Computed values

DD-PBE0 on HSE06 geometries predicts that Ti on Si's site next to interstitial O in 4H-SiC (P63mc) (4H polytype, charge +1, spin 1/2, on the quasi-cubic site of Si, about Cs symmetry, nucleus: Si with 4 C at 1.87 to 1.91 Å, 4.75 Å from the atom with the most spin) (remark: the isotropic part lacks core polarization) has an isotropic hyperfine constant a(²⁹Si) of -16.5 MHz and a b(²⁹Si) (A∥ = a + 2b) of -3.44 MHz.
r2SCAN on HSE06 geometries gives the Mn-Au pair (Mn_i–Au_Si) in diamond cubic Si (charge -1, spin 5/2, about C3v symmetry, nucleus: Si with 4 Si at 2.36 Å, 4.51 Å from the atom with the most spin, mean of 3 alike) (remark: sensitive to the k-mesh; the isotropic part lacks core polarization) an isotropic hyperfine constant a(²⁹Si) of -2.44 MHz and a b(²⁹Si) (A∥ = a + 2b) of -0.19 MHz.